First-principles data

- Au (R-3m, no. 166), Vac_Au[0] defect, 27-atom cell: r2SCAN+D3(BJ) (remark: doubtful) near-Fermi-level density of states (DOS, window half-width ≈ 0.4 eV) 0.244 states/eV per atom
- keithconnite (Pd20Te7), Ni_Pd defect (site 3 of 4), 1 in 20: BEEF-vdW near-Fermi-level density of states (DOS, window half-width ≈ 0.4 eV) 0.471 states/eV per atom
- Y2Ir3NiAl4 (P-4m2): HISS near-Fermi-level density of states (DOS, window half-width ≈ 0.4 eV) 0.392 states/eV per atom
- Nb2 Pt1 S8 Ti1 (P3m1, no. 156), Pt_S[0] defect (site 5 of 8), 36-atom cell: DFT-LDA near-Fermi-level density of states (DOS, window half-width ≈ 0.4 eV) 0.406 states/eV per atom
- C2 Mo1 Ta1 (P2, no. 3): HSE near-Fermi-level density of states (DOS, window half-width ≈ 0.4 eV) 0.480 states/eV per atom
- Y8Ru (P-62m), neutral B interstitial, 27-atom cell: SCAN+rVV10 near-Fermi-level density of states (DOS, window half-width ≈ 0.4 eV) 1.180 states/eV per atom
- Co1 Cu1 Ni1 Ti1 (Pmmm, no. 47), Zn_Cu defect, 1 in 8: r²SCAN near-Fermi-level density of states (DOS, window half-width ≈ 0.4 eV) 0.518 states/eV per atom
- Mo1 O6 Ra2 Y1 (Fm-3m, no. 225), Vac_O[0] defect, 30-atom cell: GGA-PBEsol near-Fermi-level density of states (DOS, window half-width ≈ 0.4 eV) 0.489 states/eV per atom